First-principles data

formula; symmetry; system; theory; remark; result; expt.
InGa3Al2N6; P31m; -; LAK; -; "computed widest gap near the Fermi level 2.989 eV; computed gap between filled and empty levels 2.989 eV"; -
ScIn₅N₆; P3m1; neutral In vacancy (VIn) (site 4 of 5), 36 atoms per supercell; PBEsol; -; "net spin moment of the cell 3.001 μB; largest spin moment on one atom 0.489 μB"; -
BaCaIr₂N₂; P4̄m2; Ca-site Na (NaCa), 1 out of 4; HSE06; doubtful; density of states within about 0.4 eV of the Fermi level 0.236 states/eV per atom; -
Ti₃C₂As; P6₃/mmc; neutral native As interstitial (Asᵢ), 48 atoms per supercell; HSE06; -; density of states within about 0.4 eV of the Fermi level 0.286 states/eV per atom; -
CuTiGe (010) surface; Pnma; 3.8 Å slab; PBEsol; -; work function 4.32 eV; -
Al₄Si₄Te₃Se; Pm; -; r2SCAN+rVV10; -; formation energy -0.36 eV/atom; -
Nb₆MnAl; Pm3̄; Mn-site Co (CoMn), 1 out of 4; SOGGA; -; density of states within about 0.4 eV of the Fermi level 0.801 states/eV per atom; -
KSnFI₂; P2₁/m; 2D sheet, 1-layer; r2SCAN+rVV10; -; electron affinity 2.63 eV; -
Ta2Pd3; I4/mmm; (110) surface, 7.9 Å film; HSEsol; doubtful: it includes the strain energy of another functional's geometry; surface energy 2.48 J/m2; -
filled beta-Mn-type Mo₃Pd₂N (001) surface; -; 8.5 Å slab; PBEsol; -; work function 4.47 eV; -
BaGa₃Al (100) surface; I4mm; 9.1 Å slab; rev-vdW-DF2; -; density of states within about 0.2 eV of the Fermi level 0.563 states/eV per atom; -
CaMnFeSi₂ (100) surface; I4̄m2; 3.8 Å slab; BLYP; doubtful: it includes the strain energy of another functional's geometry; surface energy 1.28 J/m2; -
ScNi₄Ga; F4̄3m; Ni-site Mn (MnNi), 1 out of 16; OFR2; doubtful: it includes the strain energy of another functional's geometry; substitution energy 0.36 eV; -
WNi₃ (101̄0) surface; P6₃/mmc; 8.7 Å slab; r2SCAN+rVV10; doubtful: it includes the strain energy of another functional's geometry; surface energy 2.55 J/m2; -
Ca₂Ni₂Zn; Immm; neutral Ni vacancy (VNi), 40-atom cell, chemical potentials of the pure elements; HSE06; doubtful: it includes the strain energy of another functional's geometry; formation energy 0.85 eV; -
beta-CuCNS; R3m; Cu-site In (InCu), 1 out of 8; r2SCAN+SOC; -; "computed widest gap near the Fermi level 2.361 eV; computed gap between filled and empty levels 2.361 eV"; CuCNS (β, R3m): optical gap = 3.6 eV (p-type, absorption edge at 345 nm, diffuse reflectance)
Nb₅S₂ (110) surface; I4/mmm; 7.1 Å slab; r2SCAN+rVV10; -; surface energy 1.88 J/m2; -
Y₃InS (100) surface; Cmcm; 5.8 Å slab; r2SCAN; -; surface energy 1.21 J/m2; -
BaLa₅Sb₆ (010) surface; C2/m; 20.8 Å slab; PBEsol; doubtful: the cells may differ in a second way, such as a distortion that only some of them made, so their differences needn't come from the stated change; density of states within about 0.2 eV of the Fermi level 0.283 states/eV per atom; -
In₃AlP₂Sb₂; Amm2; neutral P-on-Sb antisite defect (PSb) (next to 4 In), 32-atom cell, chemical potentials of the pure elements; r2SCAN-L; doubtful: it includes the strain energy of another functional's geometry; formation energy -0.66 eV; -
Sc₄CSn₂; I4/mmm; C-site Si (SiC), 1 out of 5; AM05; doubtful: it includes the strain energy of another functional's geometry; substitution energy 2.16 eV; -
ordered Hg₀.₆Zn₀.₄Te; R3m; -; PBEsol; -; volume 31.8 Å³/atom; -
PdAu4In; -; (100) film, about 9 Å thick (on the ordered crystal's own axes), with Ag for the outermost Au; HSE06; -; work function 4.16 eV; -
Mn₈Os₂SiGe; C2/m; -; r2SCAN; -; volume 13.7 Å³/atom; -